Simulation summary

Sm-doped monoclinic ZrO₂ (P21/c) with Sm on 18.8% of cation sites and charge-compensating vacancies on 4.69% of O sites, σ = 0, single SQS configuration, Zr₂₆Sm₆O₆₁
functional: DFT-PBEsol
remark: not checked against measurements; the polar phase is strongly distorted
energy above the polar orthorhombic phase (Pca2_1): -4.7 meV per formula unit

monoclinic P21/c HfO₂ with uncompensated V_O on 3.12% of the O sites, unstrained Hf₃₂O₆₂ supercell
functional: r²SCAN+rVV10
remark: not checked against measurements
energy above the polar orthorhombic phase (Pca2_1): -35.2 meV per formula unit

tetragonal (P42/nmc) Hf0.75Zr0.25O2 with uncompensated vacancies on 4.69% of the O sites, stress-free, one quasi-random Hf24Zr8O61 cell
functional: DFT (LDA)
remark: the same calculation in r2SCAN+rVV10 missed its lab check
energy above the polar orthorhombic phase (Pca2_1): 44.1 meV per formula unit

HfO₂ (T phase, P42/nmc symmetry), at the equilibrium lattice parameters
functional: r²SCAN+rVV10
remark: this method missed its lab check
energy above the polar orthorhombic phase (Pca2_1): 81.3 meV per formula unit

Y-substituted Pbca HfO₂ (6.25% of cation sites) carrying both compensating (1.56%) and uncompensated (3.12%) vacancies on the O sublattice, σ = 0, single SQS configuration, Hf₃₀Y₂O₆₁
functional: DFT (LDA)
remark: not checked against measurements; an electronic state is unsure
energy above the polar orthorhombic phase (Pca2_1): -3.4 meV per formula unit

antipolar Pbca phase of HfO₂ with Y and Ta substituted on 3.12% and 3.12% of the cation sites, respectively, σ = 0, single SQS configuration, Hf₃₀YTaO₆₄
functional: HSE06 on r²SCAN+rVV10 geometries
remark: not checked against measurements
energy above the polar orthorhombic phase (Pca2_1): -13.4 meV per formula unit

ZrO₂:Y,Si (antipolar Pbca, Y = 6.25% of cations, Si = 3.12% of cations, compensating V_O = 1.56% of O sites), σ = 0, single SQS configuration, Zr₂₉Y₂SiO₆₃
functional: HSE06 on r²SCAN+rVV10 geometries
remark: not checked against measurements
energy above the polar orthorhombic phase (Pca2_1): 4.2 meV per formula unit

monoclinic (P21/c) ZrO2 with La on 12.5% of the cation sites and compensating vacancies on 3.12% of the O sites, with the dopants filling adjacent cation planes in turn, normal to the polar phase's a axis, unstrained Zr₂₈La₄O₆₂ supercell
functional: HSE06 on r²SCAN+rVV10 geometries
remark: not checked against measurements; a more distorted form of the stress-free polar phase is lower
energy above the polar orthorhombic phase (Pca2_1): -41.1 meV per formula unit